DFT results

With GGA-PBEsol, we obtain for FrCuAs (C2/m) an E_f of -0.20 eV atom⁻¹.
With rev-vdW-DF2, we obtain for Al2TeSeS3 (Cm) an E_f of -0.67 eV atom⁻¹.
With optPBE-vdW, we obtain for Ni2CaP4 (Fddd) (remark: doubtful: it includes the strain energy of another functional's geometry) an E_f of -0.60 eV atom⁻¹.
Calculations on Al5N2PAs2 (Imm2) with r²SCAN yield an E_f of -0.78 eV atom⁻¹.